Simulation summary

N on O's site next to interstitial H in bixbyite In2O3 (Ia-3) (charge +1, spin 1/2, about C1 symmetry, nucleus: In with 5 O at 2.09 to 2.20 Å and 1 N at 2.55 Å, 2.55 Å from the atom with the most spin) was studied in HSE06 (remark: this charge is never the stable one; the isotropic part lacks core polarization), where its smallest-magnitude principal value of the ¹¹⁵In hyperfine tensor equals -171 MHz, its A(¹¹⁵In) principal value (second largest in magnitude) equals -206 MHz and its largest-magnitude principal component of the indium-115 hyperfine interaction equals -207 MHz. A Zn-on-In antisite defect in Ga1 In1 O4 Zn1 (P2/m, no. 10) (Ga and Zn ordered in rows, charge +1, spin 1, on the In site with 6 O at a mean 2.19 Å, about Cs symmetry, nucleus: In with 6 O at 2.14 to 2.22 Å, 2.19 Å from the atom with the most spin, mean of 2 alike) was studied in HSE06 (remark: the isotropic part lacks core polarization), where its smallest-magnitude principal value of the ¹¹⁵In hyperfine tensor equals -111 MHz, its A(¹¹⁵In) principal value (second largest in magnitude) equals -112 MHz and its largest-magnitude principal component of the indium-115 hyperfine interaction equals -118 MHz.